Simulation summary

Q: What does r²SCAN+U give for LiMnFeO3 in Cm?
A: The D_calc is 3.92 g/cm³ and the energy relative to the most stable decomposition products is 32 meV per atom.

Q: What does HSE06+D3 give for CrMoF7 in P-1?
A: The E_f is -2.74 eV/atom.

Task: estimate the PET-MAD, harmonic, on a structure that the potential relaxed and DFT didn't result for PdHf2O6 in Pnma.
Answer: MLIP-predicted lowest ω_opt(Γ) (< 0 if imaginary) 79 cm⁻¹, maximum phonon frequency at Γ from a machine-learned interatomic potential (no NAC) 763 cm⁻¹, phonon ω_min over cell-doubling q (ML potential, < 0 if imaginary) 47 cm⁻¹, largest imaginary phonon frequency from a machine-learning potential (given as negative, 0 if none) 0 cm⁻¹, highest phonon frequency from a machine-learned interatomic potential 770 cm⁻¹ and MLIP-predicted mean phonon wavenumber 385 cm⁻¹

Q: What does r²SCAN+rVV10 give for BaSn2As2 in P63/mmc?
A: The D_calc is 6.00 g/cm³, the energy relative to the most stable decomposition products is 16 meV per atom, the cohesive energy per atom is 3.70 eV/atom and the density of states at the Fermi level is 0.02 per eV per atom.